Simulation summary

Q: What does GFN1-xTB (tight binding) give for ordered GaAs0.75P0.25 (P-43m) (remark: without LO-TO splitting)?
A: The highest phonon wavenumber at q = 0 (without LO–TO splitting) is 288 cm⁻¹.

Task: estimate the PET-OMat-S (machine-learned potential) result for ordered ZnS0.5Se0.5 (P63mc) (+2% biaxial strain in the (0001) plane) (remark: without LO-TO splitting).
Answer: highest phonon wavenumber at q = 0 (without LO–TO splitting) 311 cm⁻¹